First-principles data

intermetallic Ru2Al3 in P-3m1 was studied in r2SCAN (remark: doubtful), where its free-carrier plasma energy in the c direction equals 3.159 eV.